According to ωB97M-V/C-PCM//B3LYP-D4 with no outer waters, the complexation equilibrium [Ce(C₂H₄NO₂)(H₂O)₇]²⁺ + C₂H₄NO₂⁻ ⇌ [Ce(C₂H₄NO₂)₂(H₂O)₅]⁺ + 2 H₂O in water (ligand, in any protonation state: glycinate) (remark: the same calculation in ωB97M-V/SMD missed its lab check) has a base-10 logarithm of the binding constant K at 25 °C of 15.8.

According to DLPNO-CCSD(T)/CBS//B3LYP-D4 plus ωB97M-V/SMD solvation with no outer waters, the aqueous equilibrium [CdF3(H2O)2]⁻ + F⁻ ⇌ [CdF4]²⁻ + 2 H2O (remark: the same calculation in ωB97M-V/SMD missed its lab check; the method's mean absolute error on like measurements is 9.5 log units) has a base-10 logarithm of the binding constant K at 25 °C of 9.5.

At the ωB97M-V/SMD//B3LYP-D4 with no outer waters level, the aqueous ligand exchange [Ru(H₂O)₆]³⁺ + C₃H₂O₄²⁻ → [Ru(C₃H₂O₄)(H₂O)₄]⁺ + 2 H₂O (ligand, in any protonation state: malonate) (remark: this method missed its lab check; the method's mean absolute error on like measurements is 8.1 log units) shows a base-10 logarithm of the binding constant K at 25 °C of 26.9 and a standard molar Gibbs energy of reaction at 25 °C of -153.4 kJ/mol.

At the r2SCAN-D4/SMD//B3LYP-D4 with 12 explicit outer waters level, the aqueous equilibrium [Ni(H2O)6]²⁺ + C2H8N2 ⇌ [Ni(C2H8N2)(H2O)4]²⁺ + 2 H2O (ligand, in any protonation state: ethylenediamine) (remark: the same calculation in ωB97M-V/SMD missed its lab check; the method's mean absolute error on like measurements is 1.9 log units; a structure keeps a stray imaginary mode) shows a base-10 logarithm of the binding constant K at 25 °C of 11.8.